Crystal & Functional & Remark & Enthalpy of reaction at 298 K [kJ mol⁻¹] \\
\hline
the gas-phase oxidative addition MoCp(CO)(NO) + HBr → MoHCpBr(CO)(NO) & PW6B95-D3(BJ)//ωB97X-D3(BJ) (ωB97X-V for some structures) & the same calculation in ωB97M-V missed its lab check on transition metals' reaction enthalpies; the path may end in a higher isomer of the product & -176.6 \\